We ran HSE on C5H7Cl3O in P21/c and found that its calculated band gap is 5.3 eV.